Computed values

Within r²SCAN, C migration by the interstitial mechanism in Ti2N in P42/mnm (at rest C takes a site of N and pushes that atom out, at the highest saddle for diffusion along [001], C next to 4 Ti) is found to have a shortest C-Ti distance of 2.02 Å, a distance of C from the nearest ideal Ti site of 1.93 Å and a length of C's hop of 1.51 Å.